According to DFT-HSE06, tetragonal Pb₄MnSe₄Te (I4̄) has an energy of formation of -0.59 eV per atom.